DFT results

| Compound | System | Functional | Remark | Free-surface segregation energy from a substitutional site in bulk Ir (negative if bound) (solute at its most stable site on either fracture surface) [eV] |
|---|---|---|---|---|
| oxygen impurity at the CSL Σ5 (210)[001] symmetric tilt boundary in fcc iridium | 0.83 nm² per solute atom | r2SCAN | not checked against measurements; a lower, rearranged form isn't counted; the fracture surfaces are metastable | -4.19 |